First-principles data

When an ordered monolayer of the thiol C6HF5S (R-SH → RS* + ½ H2, R = pentafluorophenyl) on bare Al(111) (4.15 molecules per nm², 2 per cell) is calculated with r2SCAN+rVV10 on rev-vdW-DF2 geometries (remark: not checked against measurements; a thicker slab binds a little more weakly), the reaction energy per molecule (from the uncoated surface and the gas, negative if favourable) is -1.38 eV.

When an ordered monolayer of the thiol C11H24S (R-SH → RS* + ½ H2, R = undecyl) on unfunctionalized RuAl(110) (surface density 3.19 molecules per nm², 2 in each cell) is calculated with r2SCAN+rVV10 on rev-vdW-DF2 geometries (remark: not checked against measurements; r2SCAN+rVV10's magnetism here may be an artefact), the reaction energy per molecule (from the uncoated surface and the gas, negative if favourable) is -3.08 eV and the work function of the uncoated surface is 4.82 eV.